Crystal & Case & Theory & Remark & Nuclear quadrupole coupling constant C_Q of ¹⁷O [MHz] \\
\hline
In-Ga-O in the amorphous phase (In:Ga at. ratio 1:5) & O atom (bonded to 1 In and 2 Ga at 1.85 to 2.12 Å), quenched sample no. 1, free of defects & r2SCAN with semicore states & such values missed their lab check; a learned potential made the glass & 6.27 \\